Calculated properties

Formula, Space group, System, Method, Remark, Result
InGaZnO4, "P2/m, #10", "V_In-N_O, Ga and Zn ordered in rows, charge +1, spin 1/2, on the In site with 6 O at a mean 2.19 Å and the O site with 1 Ga and 3 In at a mean 2.15 Å, about C1 symmetry, nucleus: In with 6 O at 2.08 to 2.44 Å, 3.32 Å from the atom with the most spin", PBEsol on HSE06 geometries, -, indium-115 quadrupole coupling constant eQV_zz/h 253 MHz; atomic spin population (Voronoi partitioning) 0.014 electrons
monoclinic ZrO2, P21/c, "F on O's site next to Nb on Zr's site, charge 0, spin 1, on the O site with 3 Zr at a mean 2.09 Å, about C1 symmetry, nucleus: O with 3 Zr at 2.13 to 2.25 Å and 1 Nb at 2.20 Å, 2.2 Å from the atom with the most spin", DD-PBE0 on HSE06 geometries, -, isotropic part of the ¹⁷O hyperfine tensor 0.35 MHz; anisotropic ¹⁷O hyperfine coupling constant b (A∥ = a + 2b) -2.37 MHz; ¹⁷O quadrupole coupling constant -0.81 MHz; atomic spin population (Voronoi partitioning) 0.062 electrons
the reaction CH3NH2* → CH3* + NH2* on Al-terminated NiAl(100), -, -, RPBE//rev-vdW-DF2, not checked against measurements, reaction energy with each species adsorbed separately -1.53 eV
hydroxylated m-HfO2(-111) surface with 2.3 nm⁻² terminal and 2.3 nm⁻² bridging OH, -, "reaction O-H* + O-SiH3* → (O)2SiH2* + H2 (later ligand exchange; following O-H* + SiH3(NiPr2) → O-SiH3* + HNiPr2; the grafted Si is bonded to two O of the surface), 1.31 nm² cell", r²SCAN+rVV10, not checked against measurements; includes a rearrangement after desorption, energy of desorption of the volatile reaction product -0.12 eV
gas-phase ligand-exchange reaction Ir(acac)(CO)2 + AlH(CH3)2 → IrH(CO)2 + Al(acac)(CH3)2, -, acac: acetylacetonate, transition-state theory with Eckart tunneling on PW6B95-D3(BJ)//ωB97X-D3(BJ), "not checked against measurements; a lower saddle may exist; overstated, as the saddle lies below the reactants", log₁₀[k∞(100 °C)/(cm³ molec⁻¹ s⁻¹)] -9.6; log₁₀[k∞(200 °C)/(cm³ molec⁻¹ s⁻¹)] -10.2; log₁₀[k∞(300 °C)/(cm³ molec⁻¹ s⁻¹)] -11.0; log₁₀[k∞(400 °C)/(cm³ molec⁻¹ s⁻¹)] -11.6
HfZrO4, "Pc, #7", "Ga_Hf-Al_Hf, polar orthorhombic phase, Hf and Zr in alternate (001) planes, charge -1, spin 1/2, about C1 symmetry, nucleus: O with 1 Al at 1.85 Å and 1 Zr at 2.22 Å, with the most spin", r²SCAN on HSE06 geometries, this charge is never the stable one; in a test radical the isotropic part was over 25% off the all-electron value, isotropic part of the ¹⁷O hyperfine tensor -89.2 MHz; anisotropic ¹⁷O hyperfine coupling constant b (A∥ = a + 2b) -107 MHz
gas-phase ligand-exchange reaction WOF4 + SiH2I2 → WOF3I + SiH2FI, -, -, transition-state theory with Eckart tunneling on r²SCAN-D4//ωB97X-D3(BJ), not checked against measurements, log₁₀[k∞(100 °C)/(cm³ molec⁻¹ s⁻¹)] -22.8; log₁₀[k∞(200 °C)/(cm³ molec⁻¹ s⁻¹)] -21.1; log₁₀[k∞(300 °C)/(cm³ molec⁻¹ s⁻¹)] -20.0; log₁₀[k∞(400 °C)/(cm³ molec⁻¹ s⁻¹)] -19.2
Cu(hfac)(vtms) adsorbed on Al/Cu-terminated η2-CuAl(001) (axes b < c < a), -, "hfac: hexafluoroacetylacetonate, vtms: vinyltrimethylsilane, SiC5H12", rev-vdW-DF2, -, shortest adsorbate-surface Cu-Cu bond length 2.49 Å; minimum adsorbate–surface Cu–Al distance 2.61 Å; minimum adsorbate–surface O–Al distance 1.78 Å; minimum adsorbate–surface C–Al distance 2.17 Å; d_max(Cu-C) within the adsorbate 2.22 Å; maximum C-C bond length within the adsorbate 1.53 Å
"layered hexagonal ZnO alloyed with Cd (8.33% of the cation sublattice), flat layers imposed", -, "clamped to the wurtzite phase's (0001) plane at -2% biaxial strain, one quasi-random Zn44Cd4O48 cell", r²SCAN+rVV10, not checked against measurements, unit-cell parameter a 3.191 Å; unit-cell parameter c 5.371 Å
wurtzite AlN, "P63mc, #186", "Re_Al defect, net spin 1 μB at charge +1 and 0 μB at charge 0", r2SCAN meta-GGA, this method missed its lab check, (0/+) defect level above the top of the valence band 2.72 eV; (0/+) defect level below the bottom of the conduction band 2.18 eV
amorphous Ga-Zn oxide (Ga:Zn = 2:1), -, "Ga atom (bonded to 5 O at 1.86 to 2.10 Å), defect-free, quenched sample 3", HSE06 on r²SCAN geometries, such values missed their lab check; a learned potential made the glass, nuclear quadrupole coupling constant C_Q of ⁷¹Ga 18.0 MHz
interstitial boron near the interface of SiO2 on Si3N4, -, "1.1 Å into the amorphous Si3N4 from interface 2, bonded to 1 N + 2 O at charge +3, bonded to 1 N + 1 O + 1 Si at charge -1", r2SCAN meta-GGA, one site in one model; a metastable level in HSE06; the glass itself may hold the carrier; includes a wider rearrangement of the stack; not converged with the cell's size; the same calculation in HSE06 missed its lab check, defect level (0/-1) above EV of a-Si3N4 0.43 eV
Ta2C, "P-3m1, #164", "Be_C defect, rich limits set by the pure elements or spontaneous vacancies, ignoring other compounds", RPBE on r²SCAN geometries, not checked against measurements, "defect formation energy of dissolved Be, Ta-rich chemical potentials, bulk Be reference 1.32 eV; defect formation energy of dissolved Be, C-rich chemical potentials, bulk Be reference 3.30 eV"
a single Au adatom on Ir(110), -, -, DFT (PBEsol), -, ΔEex (exchange with a surface atom) 0.784 eV
amorphous Ga-Zn oxide (Ga:Zn = 1:1), -, "Ga atom (bonded to 4 O; 2.89 Å from the defect) at an O vacancy (charge +2; the missing O was bonded to 2 Ga and 1 Zn; nearest metals Zn at 2.5 Å, Ga at 2.9 Å, Ga at 2.9 Å, Zn at 2.9 Å and Ga at 3.1 Å)", r2SCAN meta-GGA, "such values missed their lab check; a learned potential made the glass; includes a lasting rearrangement of the glass; the sign means little, as η is near 1", nuclear quadrupole coupling constant C_Q of ⁷¹Ga -22.3 MHz; electric-field-gradient (EFG) asymmetry η 0.91
"indium zinc oxide (amorphous, 5 In per 1 Zn)", -, "In atom (bonded to 5 O; 3.89 Å from the defect) at interstitial H (charge -1; as H on metal; nearest metals In at 1.8 Å, In at 1.9 Å, In at 3.0 Å, In at 3.5 Å and Zn at 3.6 Å)", r2SCAN meta-GGA, "not checked against measurements; a learned potential made the glass; usually not the lowest form at this charge; without the cell's charged background, about 0.2 eV higher per unit of positive charge; with the core hole its sign may differ", "ΔEB(In 1s, initial state) with respect to the pristine-film In average 0.05 eV; initial-state In 1s core-level binding energy shift relative to the same atom in the defect-free structure 0.05 eV"